Compound, Space group, System, Theory, Remark, Density of states within about 0.2 eV of the Fermi energy [states/eV per atom]
AuSn4, I41/a, "(110) surface, 6.6 Å film", r2SCAN, -, 0.456
NiAgAl3, R3m, "(11-20) surface, 5.7 Å film", HSE06, -, 0.393
Pt2Ag3, R-3m, "(10-11) surface, 4.8 Å film", HSE06, -, 0.329
ScZnIn, P63mc, "(11-20) surface, 4.5 Å film", HSE06, -, 0.455
monoclinic TaPtSe2Te2, #6, "isolated sheet, 2 layers", r2SCAN+D3(BJ), "doubtful: the average over energy may be far from the value at the Fermi level itself, and can even change the other way", 0.538
LuSn2, -, "(001)-oriented film, about 8 Å thick, with Y for the outermost Lu", LDA, doubtful, 0.510
LaY4Al2, R-3m, "(10-11) surface, 13.5 Å film", HSE06, -, 0.963
orthorhombic Cu2Zn3, #43, "(100) surface, 8.7 Å film", PBEsol, -, 0.310